First-principles data

formula & space group & case & functional & remark & result & measured \\
\hline
monoclinic Sr2Ni2CP2 & C2/m & - & optB88-vdW & - & N(E) within ~0.2 eV of EF 0.457 states/eV per atom & - \\
monoclinic Ba3In2As2P2 & Cm & (001) in-plane biaxial strain of -0.75% & DFT (r2SCAN) & - & volume per atom 31 A^3/atom & - \\
trigonal NaCuFeTeSe & P3m1 & - & SOGGA & - & magnetic moment per atom 0.7 μB/atom & - \\
Zr5Ru4In & P4/mmm & +1.2% uniaxial strain along [100] & DFT (r2SCAN) & - & c lattice constant 17.29 Å; crystal density 8.807 g/cm^3; average nearest-neighbor distance ⟨dNN⟩ 2.851 Å; d_min(Zr–first shell) 2.812 Å; maximum first-shell bond length around zirconium 3.283 Å; average transverse strain -0.337 % & - \\
Tl2CdSiS4 & I-42m & - & DFT-PBEsol & - & electron effective mass m* 0.38 mₑ & - \\
C14H14PtO16 & P-1 & - & DFT (LDA) & doubtful: it includes the strain energy of another functional's geometry & E_form -0.9 eV/atom & - \\
triclinic C7H3ClN2O2 & P-1 & - & HLE17 & - & calculated band-gap energy 2.7 eV & - \\
trigonal TiW2CrN4 (titanium tungsten chromium nitride) & P3m1 & (0001) in-plane biaxial strain of -3.6% & DFT-PBEsol & - & N(E) within ~0.4 eV of EF 0.460 states/eV per atom; elastic strain energy 64.61 meV/atom; average in-plane stress (σxx + σyy)/2 (tensile > 0) -31.97 GPa & - \\
trigonal Sr2CdH6 (strontium cadmium hydride) & P-3m1 & - & DFT (r2SCAN) & without LO-TO splitting & highest optical phonon frequency at Γ 1300 cm-1 & - \\
triclinic C10H6S2 & P-1 & external pressure of 0.5 GPa & r2SCAN+D3(BJ) & - & electron effective mass m* 1.39 mₑ & - \\
trigonal TiMo3Si2C6 & P3m1 & - & DFT (r2SCAN) & doubtful: the average over energy may be far from the value at the Fermi level itself, and can even change the other way & N(E) within ~0.4 eV of EF 0.418 states/eV per atom & - \\
tetragonal Nb5Si3 (pentaniobium trisilicide) & I4/mcm & +3% [100] uniaxial strain & DFT (r2SCAN) & - & c lattice constant 11.79 Å; crystal density 6.957 g/cm^3; average nearest-neighbor distance ⟨dNN⟩ 2.575 Å; d_min(Si–first shell) 2.425 Å; maximum first-shell bond length around silicon 2.946 Å; average transverse strain -0.647 % & unstrained Nb5Si3 (I4/mcm): density = 7.16 g/cm³; unstrained Nb5Si3 (tetragonal, I4/mcm): a = 6.57, c = 11.881 Å \\